Simulation summary

Zr2VN2 (space group C2/m)
functional: BEEF-vdW
remark: doubtful: it includes the strain energy of another functional's geometry
E_f: -1.31 eV/atom

tetradymite (Bi2Te2S) (space group R-3m)
functional: r2SCAN+D3(BJ)
cell parameter a: 4.254 Å
lattice parameter c: 30.47 Å
experiment: a = 4.238, c = 29.589 Å (tetradymite)

monoclinic ZnTa2BrCl5 (space group Cm)
functional: r2SCAN+D3(BJ)
mean Br–neighbor distance (3 nearest neighbors): 2.668 Å
mean Cl–neighbor distance (3 nearest neighbors): 2.506 Å

Rh2O3(II)-type Al2O3, substitutional molybdenum on the aluminum site (Mo_Al), 6.25% Mo doping
functional: TM
remark: doubtful: differences from other cells or methods may come from unequal k-meshes, smearings or other settings
maximum local spin moment: 0.829 μ_B

cubic Ni (space group Fm-3m), neutral lattice vacancy (v_Ni), 27-site supercell, all Δμ = 0 relative to the elemental phases
functional: r²SCAN
E_form: 1.55 eV
experiment: Ni (fcc, Fm-3m): vacancy formation energy 1.78 eV

Pb2Mg2As2O8ClF (space group C2)
functional: HSE
remark: doubtful
directional harmonic mean hole mass ⟨1/mh*⟩⁻¹: 4.431 m_e

Co3Al (space group Fm-3m), (110) surface, 7.9 Å film
functional: WC
N(E) within ~0.2 eV of EF: 1.143 states/eV per atom
spin polarization around the Fermi energy: -58.53 %
maximum local spin moment: 1.775 μ_B

monoclinic CoNiPtCu4 intermetallic (space group C2/c)
functional: EAM (force field)
volume per atom: 11.5 Å3/atom

tetragonal SrMgLaIn intermetallic (space group P4mm), (110)-oriented surface, film thickness 13.9 Å
functional: r²SCAN
surface energy σ: 0.66 J m-2

monoclinic Ta2Cu3Ga intermetallic (space group P2/m)
functional: HSE
volume per atom: 14.7 Å3/atom

orthorhombic Ir2Ni intermetallic (space group Immm), (010)-oriented surface, film thickness 12.9 Å
functional: r²SCAN
mean nearest-neighbor separation: 2.563 Å
film thickness measured between the outermost atomic centers: 10.90 Å
shortest interatomic distance: 2.487 Å

rhombohedral Mg3Y4Bi intermetallic (space group R-3m), (11-20)-oriented surface, film thickness 5.3 Å
functional: HSE12s
computed bandgap: 0.00 eV

monoclinic CdAtCl (space group C2)
functional: GGA-PBEsol
remark: doubtful
directional harmonic mean hole mass ⟨1/mh*⟩⁻¹: 1.420 m_e

tetragonal titanium telluride (Ti2Te) (space group I4/mmm), neutral missing titanium atom (v_Ti), titanium-rich, 27 atoms/cell
functional: HSE
remark: doubtful: it includes the strain energy of another functional's geometry
E_form: 0.90 eV

hexagonal perovskite CoRbCl3(11-20) (space group P63/mmc), film thickness 6.9 Å
functional: HISS
maximum local spin moment: 2.740 μ_B

tetragonal Sc2ZrGa2 intermetallic (space group P4/mbm), (101)-oriented surface, film thickness 12.3 Å
functional: r²SCAN
mean nearest-neighbor separation: 2.764 Å
film thickness measured between the outermost atomic centers: 11.70 Å
shortest interatomic distance: 2.601 Å